Computed values

Mg2FeO4 (space group Cmmm), at 600 K by r2SCAN+U => lattice thermal conductivity (a) 7.2 W/(m K), lattice thermal conductivity (b) 6.9 W/(m K), lattice thermal conductivity (c) 18 W/(m K)
V2AgO6 (space group P-1), at T = 300 K by DFT (r2SCAN) => lattice thermal conductivity (a) 7.2 W/(m K), lattice thermal conductivity (b) 5.5 W/(m K), lattice thermal conductivity (c) 5.1 W/(m K)